| Crystal | Symmetry | Case | Method | Lowest Γ-point phonon frequency excluding acoustic modes (imaginary reported as negative) [1/cm] |
|---|---|---|---|---|
| Nb5Mo | #65 | -3.6% axial strain in the [010] direction | DFT (PBEsol) | 126.9 |
| ZrPtSe2Te2 | #156 | - | rVV10 | 27.26 |